First-principles data

Q: What does r²SCAN give for InAg₄Sc₂ (R-3m)?
A: The density of states at the Fermi energy is 0.45 per eV per atom.

Task: estimate the r²SCAN result for Ni₅Te (P-62m).
Answer: bulk modulus B 181 GPa